First-principles data

PET-MAD-S 1.6+D3(BJ) (machine-learned potential) predicts that trigonal CdHgZn$_2$S$_4$ (P3m1, no. 156) ((1,1) superlattice) has a volume of 22.2 Å³ per atom.
PET-OMat-S (machine-learned potential) gives tetragonal Zn$_3$SSe$_2$ (I$\bar{4}$m2, no. 119) a volume of 22.4 Å³ per atom.